crystal; space group; method; result
NiTiAs; P4/nmm, tetragonal; r2SCAN meta-GGA; E_f -0.79 eV/atom
NiMn3BaP3; P4/nmm, tetragonal; r2SCAN meta-GGA; "calculated density 5.20 g/cc; cohesive energy (E_coh) 4.14 eV/atom; density of states at the Fermi energy 0.265 per eV per atom"